α-cristobalite SiO2(101) surface with 4.9 single silanol groups per nm², C atom (in C6H20HfLaN3O2; bonded to 3 H, N and La) of the adsorbed product of the step La-O-H* + Hf(NMe2)4 → La-O-Hf(NMe2)3* + HNMe2 (earlier: LaCp3 binds at O-H and loses Cp as CpH, then H2O replaces the grafted group's Cp with OH, releasing CpH (twice)), 0.61 nm⁻² coverage / r²SCAN ΔSCF on r²SCAN+rVV10 geometries (remark: not checked against measurements; the product may have lower forms; less sure, as electrons probably drifted into a level that the hole pulls down) / C 1s CLS vs. the C site with one N and 3 H as bonded neighbours in gas-phase TDMAHf: 0.77 eV / ΔBE_final-state(C 1s) vs. C bonded to 3 H and N in Hf(NMe2)4(g): -0.59 eV
2H-tungsten disulfide, Cl(S) defect / HSE06 (remark: a charge may not be stable; this method missed its lab check) / lowest stable charge state q: -1 e
Si(111) terminated with one H per outermost Si atom, etch step (*Si)SiCl3 + HF(g) → *SiH + SiCl3F(g) (HF breaking the last Si-Si back bond), 1.15 nm^2 surface supercell / transition-state theory on RPBE//r²SCAN+rVV10 (remark: r2SCAN+rVV10 missed its lab check on barriers) / log10 of the reaction rate per free site (s⁻¹) from the gas at 1 Torr and 25 °C: -27.9 / log10 of the reaction rate per free site (s⁻¹) from the gas at 1 Torr and 250 °C: -14.8 / log10 of the reaction rate per free site (s⁻¹) from the gas at 1 Torr and 600 °C: -7.6
InGaZnO4 (P2/m), Ga on Zn's site next to Li on Zn's site, Ga and Zn ordered in rows, charge 0, atom: Ga with 5 O at 1.88 to 2.13 Å, part of the defect / PBEsol ΔSCF on r²SCAN geometries (remark: such values missed their lab check, which had only other elements) / EB(Ga 2p) − EB(Ga 2p, perfect crystal): 0.18 eV
Ni4ZrP2 (P4_2/mnm), geometry optimized at the r²SCAN level / r²SCAN + Boltzmann transport with a constant mean free path (remark: not checked against measurements) / [ρ(B) − ρ(0)]/ρ(0) (orbital, B ⊥ J, mean of three axes, Bλ = 100 T nm): 1.8 % / [ρ(B) − ρ(0)]/ρ(0) (orbital, B ⊥ J, mean of three axes, Bλ = 1000 T nm): 44 % / orbital contribution to the longitudinal magnetoresistance at Bλ = 100 T nm, averaged over x, y and z: 0.65 % / orbital contribution to the longitudinal magnetoresistance at Bλ = 1000 T nm, averaged over x, y and z: 13 %
InP(110) surface carrying 2.7 adsorbed fluorine atoms per nm², with no adsorbates beforehand, 1.47 nm^2 surface supercell / r²SCAN+rVV10 (remark: a rebuilt layer, which a real surface needn't reach; from a provisional projection) / mean F-P ICOHP for added F bonded to 1 P: -8.28 eV / average F–P ICOBI of added F atoms coordinated to 1 P: 0.69
gas-phase dissociative ionization e⁻ + Al(acac) → Al⁺ + acac + 2 e⁻, acac: acetylacetonato / r²SCAN-D4//ωB97X-D3(BJ) (remark: not checked against measurements) / thermodynamic threshold energy at 0 K: 11.23 eV
amorphous mixed oxide of indium, gallium and zinc in the atomic proportions 4:2:3, In atom (bonded to 6 O; 2.90 Å from the defect) at interstitial H (charge -1; as a hydroxyl; nearest metals Ga at 2.4 Å, Zn at 2.6 Å, Zn at 2.8 Å, In at 2.9 Å and Ga at 3.0 Å) / r²SCAN (remark: not checked against measurements; a learned potential made the glass; metals trap two of the electrons, and in HSE06 such forms are almost never as stable as charge +1; without the cell's charged background, about 0.2 eV higher per unit of positive charge; with the core hole its sign may differ) / initial-state In 1s core-level binding energy shift relative to the In average in the defect-free film: 0.07 eV / In 1s binding energy shift in the initial-state approximation, relative to the same atom without the defect: 0.07 eV
dissociation of adsorbed Si2H6 into 2 adsorbed SiH3 on Mo(110) at an O precoverage of 8.0 nm⁻², cell cross-section 1.12 nm^2 / harmonic transition-state theory on rev-vdW-DF2 (remark: this method missed its lab check on clean surfaces' barriers; the layer rearranges into a higher form than its reference, and a lower one may exist) / log10 of the reactive sticking coefficient at 300 °C, neglecting site blocking by the layer: 0.0
a 3-atom Ta cluster on bare monoclinic HfO2(-111), lowest flat-lying form / r²SCAN+rVV10 / shortest Ta-Ta bond length in the cluster: 2.42 angstrom / shortest interatomic distance to O in the surface: 2.14 angstrom / net Bader charge of the cluster: 1.05 e / net Hirshfeld spin moment of the cluster: 0.9 μ_B / E_adh, frozen free-cluster reference (positive = bound): 7.93 eV
zinc blende Ga0.75Sc0.25N with Al on 25% of the cation sites, stress-free, one quasi-random Ga24Sc12Al12N48 cell / LDA (remark: the same calculation in HSE06 missed its lab check) / theoretical electronic band gap (counting any defect levels): 2.89 eV
loss of one F atom from adsorbed SiFCH3 to the Ir(111) surface, leaving SiCH3* and F* / harmonic transition-state theory on rev-vdW-DF2 (remark: this method missed its lab check on barriers) / log10 of the rate constant of the forward reaction in s⁻¹ at 200 °C: 1.7 / log10 of the rate constant of the forward reaction in s⁻¹ at 300 °C: 3.6 / log10 of the rate constant of the forward reaction in s⁻¹ at 400 °C: 5.0 / log10 of the reverse reaction rate per site in s⁻¹ at unit coverages and 300 °C: 12.7
bixbyite In2O3(111) slab with 2.3 H adatoms per nm² on its originally bare surface, removal of one surface atom as H2O(g), 1.78 nm^2 surface supercell / RPBE//r²SCAN+rVV10 (remark: not checked against measurements; an upper bound; electrons probably enter the slab's conduction band, so it's sensitive to the cell and method) / minimum removal energy over the sites sampled, any ligands coming from the surface: 0.60 eV
Al(CH3CH(CH2)CH3)2Br adsorbate on the aluminum-terminated (110) face of gamma-TiAl / detailed balance with unit sticking on optB88-vdW//rev-vdW-DF2 (remark: the same calculation in rev-vdW-DF2 missed its lab check on binding energies; some starts fell apart, so it may be short-lived) / log10(k_des/s⁻¹) at 200 °C: 2.7 / log10(k_des/s⁻¹) at 300 °C: 5.5 / log10(k_des/s⁻¹) at 400 °C: 7.5
a Si dangling bond (backed by three C) near the interface of SiO2 on the polar faces of 4H-SiC, 0.8 Å into the 4H-SiC from interface 1, the Si face, (0001), of 4H-SiC against SiO2, total charge 0, reaction: Si• + H2O → Si-OH + H / HISS (remark: one path at one site in one model; the released atom ends up bonded, not free; not checked against measurements) / energy barrier from the initial state to the transition state: 1.27 eV / reverse barrier: 2.92 eV / EFS − EIS: -1.65 eV
Mg at the Σ5 [001] symmetric tilt grain boundary with (310) boundary plane in fcc Cu, Cu-site substitution, solute areal density 4.95 nm⁻² / LAK + Landauer transport (remark: the same calculation in r2SCAN missed its lab check on pure metals' clean boundaries; may not be converged) / solute-induced increase in specific grain boundary resistance: -0.001 fΩ m² / area-specific resistance: 0.156 fΩ m² / mean electron reflection probability: 15.1 % / Landauer conductance per unit area: 0.9700 ×10¹⁵ S/m²
unsaturated Si bond with three Si back-bonds near the SiO2/Si0.75Ge0.25(001) interface, Si0.75Ge0.25 being strained to Si, 0.8 Å into the Si0.75Ge0.25 from interface 2, total charge 0, reaction: Si-H + H2O → Si-OH + H2 / HISS (remark: one path at one site in one model; not checked against measurements) / energy barrier from the initial state to the transition state: 1.45 eV / reverse barrier: 1.57 eV / EFS − EIS: -0.12 eV
Al3V (I4/mmm), interstitial Cl, D022 structure / PBEsol (remark: not checked against measurements; a host atom left its site as it relaxed) / defect formation energy relative to the lowest-energy Cl site at the Al-rich limit where a native defect becomes spontaneous: 3.88 eV / defect formation energy relative to the lowest-energy Cl site at the V-rich limit where a native defect becomes spontaneous: 2.33 eV / formation energy above that of the most favorable Cl site, for chemical potentials at the middle of their allowed range: 2.75 eV
antiperovskite AlLa3C, geometry optimized at the r²SCAN level / LAK / Sharvin conductance per unit area through the (001) plane: 0.169 ×10¹⁵ S/m² / Sharvin conductance per unit area through the (110) plane: 0.165 ×10¹⁵ S/m² / Sharvin conductance per unit area through the (111) plane: 0.168 ×10¹⁵ S/m²
h-BN (P63/mmc), interstitial F / r²SCAN+rVV10 (remark: a lower state may be missing) / number of unpaired spins in charge state 0: 1 / number of unpaired spins in charge state -1: 0.0
a-Al2O3/a-InGa3Zn2O8 interface with a nearby oxygen vacancy, d = 5.0 Å from interface 1 into a-InGa3Zn2O8, first shell 2 Ga / 2 Zn / HSE06 (remark: one site in one model) / total spin magnetization in charge state +1: 1 μ_B / shortest distance between neighboring atoms across the vacancy, Zn-Ga, charge state +1: 2.95 angstrom / max. Hirshfeld spin per atom (Ga, q = +1): 0.43 μ_B
polar orthorhombic (Pca21) HfO2 with Ce on 6.25% of the cation sites, (001) film at 0% biaxial strain, one quasi-random Hf30Ce2O64 cell, uniform polarization reversal with oxygen crossing the cation planes, through Pbcm / r²SCAN+rVV10 (remark: not checked against measurements) / switching barrier Eb: 166.6 meV per formula unit / relative energy of the reversed state (initial state = 0, dopants not redistributed): -0.1 meV per formula unit / spontaneous polarization Ps (half the switched charge along c): 69.4 μC/cm²
reaction HBr + Ga(OH)2(SbH2)(H2O) → GaBr(OH)2(H2O) + SbH3 in aqueous solution, 1 mol dm⁻³ in pure water, undissociated forms, no explicit solvent / DLPNO-CCSD(T)/CBS//B3LYP-D4 plus ωB97M-V/SMD solvation (remark: checked against only a few measurements) / ΔG of reaction (25 °C): -68.1 kJ mol⁻¹
In4NiCa (Cmcm), r2SCAN-optimized geometry with lattice parameters a < c < b / HSE06 / average Fermi velocity: 10.0 ×10⁵ m/s